Computed values

We ran r²SCAN+rVV10 on polar orthorhombic HfO2 (space group 29) with a cation-site Ce fraction of 12.5% (film orientation (111), 0% biaxial strain, Hf28Ce4O64 simulation cell, one quasi-random structure) and found that its cell volume divided by the number of cation sites is 34.18 Å3, its average anion off-centering along the polar direction, relative to the fluorite sites is 0.267 Å and its half the trace of the in-plane stress tensor (tensile positive) is 0.4 GPa.
When monoclinic Hf0.5Zr0.5O2 (P21/c) with uncompensated O vacancies on 3.12% of O sites (epitaxially strained to the (001) plane of the polar phase at 0% biaxial strain, in its own lowest-energy orientation, single Hf16Zr16O62 SQS) is calculated with r²SCAN+rVV10, the cell volume divided by the number of cation sites is 34.27 Å3 and the half the trace of the in-plane stress tensor (tensile positive) is -0.6 GPa.
We ran r²SCAN+rVV10 on wurtzite ZnO with Be on 50% of the cation sites (stress-free, one quasi-random Zn24Be24O48 cell, lowest unconstrained path found for polarization reversal in 48 formula units) and found that its cell volume per cation at the saddle point is 18.58 Å3, its c/a at the transition state is 1.657 and its computed bandgap energy (at the transition state) is 2.99 eV.
We ran r²SCAN+rVV10 on polar orthorhombic Hf0.5Zr0.5O2 (space group 29) with a cation-site Ti fraction of 6.25% ((001) film with εxx = εyy = +2% in the film plane, one Hf15Zr15Ti2O64 SQS supercell, homogeneous reversal via space group Pbcm, O atoms traversing the cation planes) and found that its cell volume per cation at the saddle point is 33.06 Å3 and its computed bandgap energy (at the transition state) is 3.16 eV.
We ran r²SCAN+rVV10 on Sr and Hf co-doped wurtzite GaN (12.5% and 12.5% of cation sites, respectively) (cell and ions relaxed to zero stress, single Ga36Sr6Hf6N48 SQS cell) and found that its cell volume divided by the number of cation sites is 25.49 Å3, its c/a lattice parameter ratio is 1.595 and its average internal parameter u is 0.3824.
When Ga and Lu co-doped wurtzite AlN (4.17% and 4.17% of cation sites, respectively) (cell and ions relaxed to zero stress, single Al44Ga2Lu2N48 SQS cell) is calculated with r²SCAN+rVV10, the cell volume divided by the number of cation sites is 21.26 Å3, the c/a lattice parameter ratio is 1.598 and the average internal parameter u is 0.3823.
When the tetragonal polymorph of Hf0.5Zr0.5O2 (P42/nmc) with 12.5% of its cation sites taken by La and 12.5% by Ta (cell and ions relaxed to zero stress, single Hf12Zr12La4Ta4O64 SQS cell) is calculated with r²SCAN+rVV10 (remark: the tetragonal cell is distorted, and is tetragonal only on average), the cell volume divided by the number of cation sites is 34.74 Å3.
When w-GaN:Dy with Dy at 33.3% of cation sites (cell relaxed to zero stress, single Ga32Dy16N48 SQS, lowest-energy polarization inversion path found with no imposed uniformity, 48 f.u.) is calculated with r²SCAN+rVV10 (remark: 4f levels left out), the cell volume per cation at the saddle point is 27.08 Å3, the c/a at the transition state is 1.608 and the computed bandgap energy (at the transition state) is 1.84 eV.
We ran r²SCAN+rVV10 on polar orthorhombic (Pca21) HfO2 with Dy on 12.5% of the cation sites and compensating vacancies on 3.12% of the O sites (stress-free, one quasi-random Hf28Dy4O62 cell, uniform polarization reversal with the polar and spacer layers swapping roles) (remark: 4f levels left out) and found that its cell volume per cation at the saddle point is 33.96 Å3 and its computed bandgap energy (at the transition state) is 4.36 eV.
We ran r²SCAN+rVV10 on polar orthorhombic (Pca21) Hf0.5Zr0.5O2 with Y on 6.25% of the cation sites and compensating vacancies on 1.56% of the O sites (epitaxially strained to the (001) plane of the polar phase at +2% biaxial strain, in its own lowest-energy orientation, single Hf15Zr15Y2O63 SQS) and found that its cell volume divided by the number of cation sites is 34.57 Å3 and its half the trace of the in-plane stress tensor (tensile positive) is 5.8 GPa.
We ran r²SCAN+rVV10 on wurtzite Zn0.67Mg0.33O doped with Y (4.17% of cation sites), charge-compensated by cation vacancies (2.08% of cation sites) (cell relaxed to zero stress, single Zn29Mg16Y2O48 SQS, lowest-energy polarization inversion path found with no imposed uniformity, 48 f.u.) and found that its cell volume per cation at the saddle point is 22.98 Å3, its c/a at the transition state is 1.340 and its computed bandgap energy (at the transition state) is 2.09 eV.
We ran r²SCAN+rVV10 on polar orthorhombic (Pca21) Hf0.5Zr0.5O2 with Gd on 12.5% of the cation sites and Ta on 12.5% of the cation sites (cell relaxed to zero stress, single Hf12Zr12Gd4Ta4O64 SQS, lowest-energy polarization inversion path found with no imposed uniformity, 32 f.u.) (remark: the saddle is unconfirmed; 4f levels left out) and found that its cell volume per cation at the saddle point is 34.47 Å3 and its computed bandgap energy (at the transition state) is 4.34 eV.
When GaN in the flat-layer P6_3/mmc-type hexagonal structure (planarity imposed), 50% of cation sites occupied by Sc (epitaxial constraint: wurtzite-phase (0001), biaxial strain -1%, single quasirandom configuration, Ga24Sc24N48) is calculated with r²SCAN+rVV10, the cell volume divided by the number of cation sites is 23.11 Å3, the c/a lattice parameter ratio is 1.421 and the half the trace of the in-plane stress tensor (tensile positive) is -22.8 GPa.
When P42/nmc tetragonal ZrO2, Y on 6.25% of cation sites, compensating O vacancies on 1.56% of O sites (epitaxially strained to the (001) plane of the polar phase at -1% biaxial strain, in its own lowest-energy orientation, single Zr30Y2O63 SQS) is calculated with r²SCAN+rVV10, the cell volume divided by the number of cation sites is 33.59 Å3 and the half the trace of the in-plane stress tensor (tensile positive) is -1.9 GPa.
When polar orthorhombic (Pca21) ZrO2 with Pb on 6.25% of the cation sites and compensating vacancies on 3.12% of the O sites (cell and ions relaxed to zero stress, single Zr30Pb2O62 SQS cell) is calculated with r²SCAN+rVV10, the cell volume divided by the number of cation sites is 34.27 Å3 and the average anion off-centering along the polar direction, relative to the fluorite sites is 0.284 Å.
We ran r²SCAN+rVV10 on polar orthorhombic (Pca21) Hf0.5Zr0.5O2 with Cd on 6.25% of the cation sites and compensating vacancies on 3.12% of the O sites (cell relaxed to zero stress, single Hf15Zr15Cd2O62 SQS, lowest-energy polarization inversion path found with no imposed uniformity, 32 f.u.) and found that its cell volume per cation at the saddle point is 33.50 Å3 and its computed bandgap energy (at the transition state) is 3.62 eV.
When w-Al0.83Sc0.17N:Ga with Ga at 16.7% of cation sites (cell and ions relaxed to zero stress, single Al32Sc8Ga8N48 SQS cell) is calculated with r²SCAN+rVV10, the cell volume divided by the number of cation sites is 22.22 Å3, the c/a lattice parameter ratio is 1.583 and the average internal parameter u is 0.3849.
We ran r²SCAN+rVV10 on wurtzite GaN with Sc on 33.3% of the cation sites, with the dopants filling adjacent basal planes in turn (stress-free, Ga32Sc16N48 cell, lowest unconstrained path found for polarization reversal in 48 formula units) and found that its cell volume per cation at the saddle point is 25.05 Å3, its c/a at the transition state is 1.615 and its computed bandgap energy (at the transition state) is 2.51 eV.
We ran r²SCAN+rVV10 on polar orthorhombic (Pca21) Hf0.5Zr0.5O2 with Sc on 6.25% of the cation sites and compensating vacancies on 1.56% of the O sites (cell and ions relaxed to zero stress, single Hf15Zr15Sc2O63 SQS cell) and found that its cell volume divided by the number of cation sites is 33.50 Å3 and its average anion off-centering along the polar direction, relative to the fluorite sites is 0.272 Å.
We ran r²SCAN+rVV10 on rock salt AlN with Hf on 4.17% of the cation sites and C on 4.17% of the anion sites (stress-free, one quasi-random Al46Hf2C2N46 cell) and found that its cell volume divided by the number of cation sites is 16.92 Å3.
When ytterbium-doped ZrO2, antipolar orthorhombic phase (Pbca), 12.5% of cation sites doped, 3.12% of oxygen sites vacant as compensation (cell and ions relaxed to zero stress, single Zr28Yb4O62 SQS cell) is calculated with r²SCAN+rVV10, the cell volume divided by the number of cation sites is 34.23 Å3.
When monoclinic Hf0.5Zr0.5O2, space group P21/c, doped with zinc (3.12% of cation sites) and containing 1.56% compensating oxygen vacancies (epitaxially strained to the (111) plane of the polar phase at 0% biaxial strain, in its own lowest-energy orientation, single Zr16Hf15ZnO63 SQS) is calculated with r²SCAN+rVV10 (remark: the monoclinic phase is strongly distorted), the cell volume divided by the number of cation sites is 35.18 Å3 and the half the trace of the in-plane stress tensor (tensile positive) is 3.3 GPa.
When polar orthorhombic (Pca21) HfO2 with Y on 3.12% of the cation sites and F on 1.56% of the anion sites (stress-free, one quasi-random Hf31YO63F cell, uniform polarization reversal with the polar and spacer layers swapping roles) is calculated with r²SCAN+rVV10 (remark: another path to the same state is lower), the cell volume per cation at the saddle point is 35.36 Å3 and the computed bandgap energy (at the transition state) is 5.53 eV.
When layered hexagonal (held flat) GaN with Er on 25% of the cation sites (stress-free, one quasi-random Ga36Er12N48 cell) is calculated with r²SCAN+rVV10, the cell volume divided by the number of cation sites is 24.70 Å3 and the c/a lattice parameter ratio is 1.365.